Calculated properties

r2SCAN predicts that C2 N1 Ti3 [Immm] has a longest distance from C to its first shell of neighbours of 2.155 Å.

PBEsol gives CdGeP2 chalcopyrite (+0.8% (110) biaxial strain) an onset of strong absorption (10 per μm) of 1.699 eV, a reflectance at 589 nm of 43.75 %, a refractive index at 589 nm of 4.204, an extinction coefficient at 589 nm of 1.677, a refractive index at 193 nm of 1.334 and an extinction coefficient at 193 nm of 2.527. In the lab, unstrained CdGeP2 (chalcopyrite, I-42d) shows a refractive index of 3.15 (at 10600 nm).

PBEsol predicts that Al2 S1 Sn1 [I-42d] has a hole mass (harmonic mean over directions) of 0.936 m_e, a shear modulus (Hill average) of 24.83 GPa, a Young's modulus (Hill average) of 64.83 GPa, an elastic constant C11 of 73.67 GPa and an elastic constant C12 of 48.53 GPa.

r2SCAN gives H1 K1 O2 Si1 [Cmcm] a mean electron mass of 1.06 electron masses.